{"formula": "a-Ga-Zn-O (cation ratio Ga:Zn = 1:1)", "case": "O atom (of a hydroxyl; neighbours Ga at 1.87 Å (which has 4 O), Zn at 2.00 Å (4 O); H at 0.966 Å; 0.97 Å from the defect) at interstitial H (charge +1; as a hydroxyl; nearest metals Ga at 2.4 Å, Zn at 2.6 Å, Ga at 3.2 Å, Zn at 3.4 Å and Zn at 3.6 Å)", "xc": "r2SCAN", "remark": "not checked against measurements; a learned potential made the glass; includes a lasting rearrangement of the glass; without the cell's charged background, about 0.2 eV higher per unit of positive charge; with the core hole its sign may differ", "O 1s XPS binding energy shift (initial-state approximation) referenced to the mean of all O sites in the defect-free film [eV]": 0.72, "change in the atom's initial-state O 1s binding energy on introducing the defect [eV]": 1.01}
{"formula": "bare (0001)-oriented slab of hexagonal La2O3", "case": "C atom (bonded to 3 H and C; one of 2 alike) of intact adsorbed acetylacetone (enol), θ = 0.83 nm⁻²", "xc": "PBEsol ΔSCF on r²SCAN+rVV10 geometries", "remark": "its lab check passed, but had no case like this; at best metastable, as a reacted form is lower; a little less sure, as it converged slowly", "E_B(C 1s) (adsorbate-free surface E_vac = 0, calibrated to one experimental line) [eV]": 289.44}
{"formula": "aqueous cleavage of the Si-O bond of Si(OH)3-OAs(OH)2 (a cluster model of arsenic-doped oxide) by two HF", "case": "extra explicit H2O: 3, etchant: 1 mol/L, preassociated, mechanism: associative", "xc": "PBE0-D3(BJ)/SMD//B3LYP-D4", "remark": "this method missed its lab check; the change with temperature is unreliable", "log10 of the reaction rate per bond in 1/s from the Eyring equation at 80 °C with the preassociated etchant complex at 1 M": 2.9}
{"formula": "splitting of surface-bound SiHCl3 into adsorbed SiHCl2 and one chlorine adatom on the silicon-terminated (110) face of Mo3Si precovered with 7.4 bromine atoms per square nanometer", "case": "cell cross-section 1.35 nm^2", "xc": "harmonic transition-state theory on RPBE//rev-vdW-DF2", "remark": "an adsorbed state may be short-lived; the barrier may be too high, as the path starts above the reactants' lowest state; the layer rearranges into a higher form than its reference, and a lower one may exist; a lower path may have been missed", "log10 k_b (s⁻¹ per site, unit coverages) at 300 °C": 10.2}
{"formula": "CH3C(O)2CHCO adsorbed on the Ir (100) facet", "xc": "rev-vdW-DF2", "shortest O–Ir bond length between adsorbate and surface [Å]": 2.00, "shortest C–Ir bond length between adsorbate and surface [Å]": 2.01, "largest C-C bond length inside the adsorbate [Å]": 1.53, "longest C-O bond length in the adsorbate [Å]": 1.52}
{"formula": "reaction Cu(hfac)(vtms)* + H* → Cu(vtms)* + Hhfac* on Al-terminated θ-CuAl2(001) precovered with 13.7 H per nm²", "case": "1.83 nm² cell, Hhfac: hexafluoroacetylacetone (enol), hfac: hexafluoroacetylacetonate, vtms: vinyltrimethylsilane, SiC5H12", "xc": "r²SCAN+rVV10//rev-vdW-DF2", "remark": "the same calculation in rev-vdW-DF2 missed its lab check on clean surfaces' barriers; the surface itself rearranges; the layer rearranges into a higher form than its reference, and a lower one may exist; it may split as it lands; may include a further rebuilding of the surface", "activation energy relative to the separately adsorbed reactants [eV]": 2.09}
{"formula": "all-amorphous Al2O3-on-SiO2 stack", "case": "O vacancy (charge 0; 3.7 Å into the amorphous Al2O3 from the interface; nearest its centre are Al at 1.5 Å, Al at 1.6 Å and Al at 1.8 Å) in a stack", "xc": "PBEsol on HSE06 geometries", "remark": "atoms' shifts narrowly missed their lab check; one small model of the interface", "initial-state O 1s binding energy shift due to the defect, for a single atom 3.0 Å from the defect centre [eV]": -0.11, "initial-state O 1s binding energy shift due to the defect, for a single atom 3.1 Å from the defect centre [eV]": -0.03, "initial-state Al 2p binding energy shift due to the defect, for a single atom 3.4 Å from the defect centre [eV]": 0.10, "initial-state O 1s binding energy shift due to the defect, for a single atom 3.5 Å from the defect centre [eV]": 0.01}
{"formula": "amorphous In-Ga-Zn-O (In:Ga:Zn = 5:1:3)", "case": "O atom (of a hydroxyl; neighbours Zn at 1.98 Å (which has 4 O), In at 2.23 Å (6 O); H at 0.980 Å; 0.98 Å from the defect) at interstitial H (charge -1; as a hydroxyl; nearest metals Zn at 2.4 Å, Zn at 2.5 Å, In at 2.7 Å, In at 3.0 Å and Zn at 3.1 Å)", "xc": "LAK on r²SCAN geometries", "remark": "such values missed their lab check; a learned potential made the glass; it may ionize in a larger cell; metals trap two of the electrons, and in HSE06 such forms are almost never as stable as charge +1", "nuclear quadrupole coupling constant C_Q of ¹⁷O [MHz]": -6.22, "EFG asymmetry parameter η": 0.22}
{"formula": "the third intermediate in the aqueous cleavage of the Ge-N bond of GeF3-NH2 (a cluster model of the oxidised surface of a nitride of Ge) by water", "case": "3 further explicit waters, in pure water, associative path; at this point: adduct", "xc": "B3LYP-D4/C-PCM", "Ge(central)–N(leaving) bond length [Å]": 1.944, "Ge-O bond length (entering group) [Å]": 1.760, "angle between the newly bound group and the leaving group at the reaction center [deg]": 122}
{"formula": "third intermediate along the aqueous H3PO4 etching pathway of SiO2, modeled as Si-O bond cleavage in the SiF3-OSiH3 cluster", "case": "1 further explicit water, etchant at 1 mol/L, associative path; at this point: adduct", "xc": "B3LYP-D4/C-PCM", "Si(central)–O(leaving) bond length [Å]": 1.871}
{"formula": "a 5-atom Rh cluster on bare monoclinic ZrO2(-111)", "case": "lowest form found, unreacted with the surface", "xc": "PBEsol", "remark": "the same calculation in r2SCAN+rVV10 missed its lab check; rests on an intact structure that is metastable against reacting with the surface", "binding energy per atom relative to isolated adatoms (positive = bound) [eV]": 1.36, "binding energy of one atom to the rest of the adsorbed cluster, relative to an isolated adatom (positive if bound) [eV]": 1.96}
{"formula": "β-Si3N4(0001) termination carrying 6.0 NH2 + 6.0 NH per nm²", "case": "C atom (in C8H8O2Ru; bonded to H, 2 C and Ru; C-C 1.42 to 1.43 Å, C-Ru 2.16 Å; one of 2 alike) of the adsorbed product of the step Ru(chd)(CO)3 → Ru(chd)(CO)2* + CO (chd = 1,3-cyclohexadiene), θ = 0.67 nm⁻²", "xc": "HSE06 ΔSCF on r²SCAN+rVV10 geometries", "remark": "not checked against measurements; the product may have lower forms", "core-level C 1s binding-energy shift (relative to C bonded to H, 2 C and Ru in gaseous Ru(chd)(CO)3, C-C 1.43 to 1.51 Å, C-Ru 2.22 Å) [eV]": -1.15}
{"formula": "AlBr3 adsorbed on Al-terminated D023-ZrAl3(110)", "xc": "detailed balance with unit sticking on rev-vdW-DF2", "remark": "this method missed its lab check on binding energies", "log10 of the rate constant for desorption in s⁻¹ at 200 °C": -7.9, "log10 of the rate constant for desorption in s⁻¹ at 300 °C": -3.7, "log10 of the rate constant for desorption in s⁻¹ at 400 °C": -0.7}
{"formula": "ZrO2 in the tetragonal P42/nmc structure with Nd replacing 6.25% of the cations, charge-balanced by vacancies on 1.56% of the O sites", "case": "epitaxially strained to the (001) plane of the polar phase at -2% biaxial strain, in its own lowest-energy orientation, single Zr30Nd2O63 SQS", "xc": "LDA", "remark": "the same calculation in r2SCAN+rVV10 missed its lab check", "total energy relative to the ferroelectric orthorhombic (Pca2_1) film [meV per formula unit]": -33.2}
{"formula": "O migration toward the Si-terminated (011) face of PtSi from below", "case": "lattice setting b < a < c, 1.3 × 10¹⁴ O atoms/cm², initial state the most stable site at depth ≤ 2.37 Å, final state the most stable surface site", "xc": "RPBE on rescaled rev-vdW-DF2 geometries", "remark": "not checked against measurements; metastable, as a structure with a displaced host atom lies lower; the saddle leads to a state with a displaced host atom", "zero-point-exclusive overall barrier height [eV]": 0.99}
{"formula": "gaseous SiF2(OMe)", "case": "name: difluoro(methoxo)silicon", "xc": "binary-encounter-Bethe (BEB) theory on G0W0 levels//ωB97X-D3(BJ)", "remark": "not checked against measurements", "total electron-impact ionization cross section at 10 eV [Å²]": 0.0205, "total electron-impact ionization cross section at 12 eV [Å²]": 0.154, "total electron-impact ionization cross section at 15 eV [Å²]": 0.613, "total electron-impact ionization cross section at 20 eV [Å²]": 2.09, "total electron-impact ionization cross section at 30 eV [Å²]": 5.02, "total electron-impact ionization cross section at 50 eV [Å²]": 7.94}
{"formula": "amorphous In-Ga-Zn-O (In:Ga:Zn = 3:2:1)", "case": "Ga atom (bonded to 5 O; 3.97 Å from the defect) at an O vacancy (charge 0; the missing O was bonded to 3 In and 1 Ga; nearest metals Ga at 1.6 Å, In at 2.0 Å, In at 2.6 Å, In at 2.6 Å and In at 3.6 Å)", "xc": "HSE06 on r²SCAN geometries", "remark": "such values missed their lab check; a learned potential made the glass", "⁷¹Ga quadrupole coupling constant (C_Q) [MHz]": -14.5}
{"formula": "vacancy-compensated La-doped ZrO2 in the antipolar Pbca structure, 6.25% La on cation sites, 1.56% V_O on O sites", "case": "epitaxially strained to the (111) plane of the polar phase at -1% biaxial strain, in its own lowest-energy orientation, single Zr30La2O63 SQS", "xc": "HSE06 on r²SCAN+rVV10 geometries", "remark": "not checked against measurements", "calculated energy band gap (counting any defect levels) [eV]": 5.0}
{"formula": "clean (001) face of TiSi2 in the C54 structure", "case": "C atom (in C6MoO5; bonded to O and Mo; C-O 1.15 Å, C-Mo 2.05 Å; one of 4 alike) of reacted Mo(CO)6 (split into C6MoO5 (on Si and Ti) and O (on Si and Ti)), θ = 0.64 nm⁻²", "xc": "RPBE ΔSCF on r²SCAN+rVV10 geometries", "remark": "not checked against measurements; the thin slab distorts; the surface is metastable, as it has a lower form; other products may be lower", "C 1s core-level shift (work function of the adsorbate-free surface added) with respect to C bound to O and Mo in gaseous molybdenum hexacarbonyl [eV]": -3.49}
{"formula": "germanium", "case": "point defect Cd_{Ge}, at the measured lattice, charge -1, spin 1/2, about Cs symmetry, nucleus: Ge with 4 Ge at 2.43 to 2.46 Å, 6.28 Å from the atom with the most spin", "xc": "DD-PBE0 on HSE06 geometries", "remark": "probably depends on the cell's size; sensitive to the k-mesh; the isotropic part lacks core polarization", "isotropic hyperfine coupling A_iso of the ⁷³Ge nucleus [MHz]": -1.41, "⁷³Ge anisotropic hf coupling A_aniso (A∥ = A_iso + 2A_aniso) [MHz]": -0.90}
{"formula": "CH3/Si-terminated NbSi2(10-12) with an Cl precoverage of 9.1 nm⁻²", "case": "cell cross-section 1.53 nm^2", "xc": "rev-vdW-DF2", "remark": "the surface itself rearranges; the layer rearranges into a higher form than its reference, and a lower one may exist; the layer has a lower arrangement that the search missed; the search may have missed a lower arrangement of the layer; may include a further rebuilding of the surface", "total net Bader charge summed over the adsorbate atoms [e]": -0.58, "adsorption-induced work function change [eV]": -0.01, "highest adsorbate normal-mode frequency (harmonic approximation) [1/cm]": 3066}
{"formula": "reaction Rh(acac)(cod)* + O* → Rh(cod)* + CH3C(O)2CHC(CH3)O* on Rh(111) precovered with 5.1 O per nm²", "case": "1.57 nm² cell, acac: acetylacetonate, cod: 1,5-cyclooctadiene", "xc": "harmonic transition-state theory on rev-vdW-DF2", "remark": "this method missed its lab check on clean surfaces' barriers; the barrier may be far too high, as the path may not begin at the reactant's lowest pose; the barrier may be too low, as DFT didn't follow the whole path; DFT didn't follow the whole path; may be too fast, as any rise to the separated fragments isn't counted", "log10 of the forward rate coefficient in s⁻¹ per surface site at 200 °C, for unit coverages of the reactants": -4.2, "log10 of the forward rate coefficient in s⁻¹ per surface site at 300 °C, for unit coverages of the reactants": -1.2, "log10 of the forward rate coefficient in s⁻¹ per surface site at 400 °C, for unit coverages of the reactants": 0.9}
{"formula": "an O vacancy near the interface of GeO2 on Ge(110)", "case": "0.3 Å into the amorphous GeO2 from interface 1, at a site bonded to 2 Ge", "xc": "HSE06", "remark": "one site in one model; one charge is only metastable; the carrier is trapped on other atoms nearby; this method missed its lab check", "energy of the 0/-1 charge transition level above the valence-band maximum of germanium [eV]": 2.51, "(0/-1) charge transition level below the CBM of Ge [eV]": -1.85, "Fermi level above the amorphous GeO2 VBM at which charge states 0 and -1 have equal formation energy [eV]": 5.72, "conduction band minimum of amorphous GeO2 minus the (0/-1) charge transition level [eV]": -0.53}
{"formula": "monoclinic HfO2", "sg": "P21/c", "case": "Al on Hf's site next to Al on Hf's site, charge -1, spin 1/2, about C1 symmetry, nucleus: Hf with 7 O at 2.09 to 2.24 Å, 3.38 Å from the atom with the most spin", "xc": "PBEsol on HSE06 geometries", "remark": "this charge is never the stable one", "site spin magnetisation (Voronoi-cell integration) [electrons]": -0.002}
{"formula": "MgZnSe2", "sg": "P-4m2", "case": "B on Zn's site, an ordered alloy", "xc": "DD-RSH-CAM", "remark": "this method missed its lab check", "max. stable charge state q [e]": 1, "lowest stable charge state [e]": -1}
{"formula": "zinc-blende ZnS(110), with one H2S for each top Zn, a third of them split into SH and H", "case": "reaction S-H* + SiH3(NiPr2) → S-SiH3* + HNiPr2 (first ligand exchange), 1.22 nm² cell", "xc": "transition-state theory on rev-vdW-DF2//r²SCAN+rVV10", "remark": "r2SCAN+rVV10 missed its lab check on barriers; a barrierless path may exist; a lower path may exist; the products lie above the transition state; the reference surface relaxed to a lower form", "log k (base 10, s⁻¹) referenced to the adsorbed state, T = 100 °C": 7.0, "log k (base 10, s⁻¹) referenced to the adsorbed state, T = 200 °C": 8.0, "log k (base 10, s⁻¹) referenced to the adsorbed state, T = 300 °C": 8.7, "log k (base 10, s⁻¹) referenced to the adsorbed state, T = 400 °C": 9.2}
{"formula": "a-In-Zn-O (cation ratio In:Zn = 2:1)", "case": "In atom (neighbours O at 2.09, 2.16 and 2.18 Å; H at 1.87 Å; nearest metal In at 3.26 Å; 1.87 Å from the defect) at an O vacancy with one H 3.3 Å away (charge 0; as H on metal; the missing O was bonded to 1 In and 2 Zn; the metals nearest to the vacant site are In at 2.0 Å, In at 2.0 Å, In at 2.6 Å, In at 2.7 Å and In at 3.8 Å)", "xc": "r2SCAN", "remark": "not checked against measurements; a learned potential made the glass; it may ionize in a larger cell; this method's Ga and In couplings were 30 to 70% too small in two measured radicals; the isotropic part lacks core polarization; this form is never the stable one in HSE06", "isotropic hyperfine constant A_iso of ¹¹⁵In [MHz]": 1302, "¹¹⁵In HFCC (smallest-magnitude principal component) [MHz]": 1248, "¹¹⁵In hyperfine interaction along the principal axis of second-strongest coupling [MHz]": 1252, "¹¹⁵In hyperfine interaction along the principal axis of strongest coupling [MHz]": 1407}
{"formula": "polar orthorhombic (Pca21) HfO2 with Sc on 12.5% of the cation sites and W on 6.25% of the cation sites", "case": "stress-free, one quasi-random Hf26Sc4W2O64 cell, single domain, axis 1 the long one and 3 along the polarization as counted from fluorite", "xc": "PBEsol", "remark": "not checked against measurements", "piezoelectric coefficient e33 [C/m²]": -1.53, "piezoelectric coefficient e31 [C/m²]": -2.17, "piezoelectric coefficient e32 [C/m²]": -1.64, "piezoelectric coefficient e15 [C/m²]": -0.38, "piezoelectric coefficient e24 [C/m²]": 0.62}
{"formula": "a bilayer of GaSe-type GaInS2 (S-In-Ga-S from the bottom) on HfSe2 in AbC AbbA stacking", "case": "sites lettered from the bottom, anions in capitals, strained to a common lattice", "xc": "r²SCAN+rVV10", "remark": "not checked against measurements", "vdW gap d_vdW (atomic plane to atomic plane) [Å]": 3.081, "electrostatic potential offset between vacuum plateaus (top minus bottom) [mV]": 380.0, "interlayer shear mode of rigid layers [1/cm]": 14.8, "rigid-layer breathing mode frequency [1/cm]": 27.2, "electron transfer from the bottom layer to the top layer [×10¹² cm⁻²]": 0.61}
{"formula": "the gas-phase oxidative addition Ru(CH3)Cp(CO) + Cl2 → Ru(CH3)CpCl2(CO)", "xc": "r²SCAN-D4 on a saddle from the learned potential OrbMol-v2", "remark": "not checked against measurements; DFT didn't confirm this saddle", "electronic energy change from the separated reactants to the transition structure on the singlet potential energy surface [kJ/mol]": -129.2}
{"formula": "amorphous In-Ga-Zn oxide (In:Ga:Zn = 1:3:6)", "case": "Ga atom (bonded to 4 O at 1.83 to 1.91 Å) (the higher in coupling of 2 such), defect-free, quenched sample 5", "xc": "r2SCAN", "remark": "such values missed their lab check; a learned potential made the glass", "⁷¹Ga quadrupole coupling constant (C_Q) [MHz]": 13.5, "EFG asymmetry parameter η": 0.30}
{"formula": "extra Co atom in organosilicate glass (SiCOH) with CH2 as a quarter of its bridges", "case": "q = +1 e, averaged over the simulation cells", "xc": "PBEsol on r²SCAN geometries", "remark": "not checked against measurements; the glass is a bond-switching model", "E_m (10 Å, from lowest-energy site) [eV]": 0.84}